First-principles data

Compound & Symmetry & Functional & Result \\
\hline
PbAg$_2$BeS$_4$ & I$\bar{4}$2m & r2SCAN meta-GGA & mean density of states in a window of roughly ±0.2 eV centred on E$_F$ 0.237 states/eV per atom; Hill shear modulus 18.52 GPa; E$_{Hill}$ 50.59 GPa; C11 73.70 GPa; C12 54.55 GPa; C13 55.99 GPa \\
IrUSb & F$\bar{4}$3m & DFT-LDA & volume 22.6 Å^3/atom \\